Computed values

Task: estimate the PBEsol result for randomly distributed Pt_Mo substitutional defects in Mo (molybdenum) (Im3̄m) (3.0 per 100 lattice sites).
Answer: typical nearest-neighbor distance d(Pt–Pt) 5.26 Å, typical nearest-neighbor distance from Pt to Mo 2.74 Å and typical nearest-neighbor distance d(Mo–Mo) 2.68 Å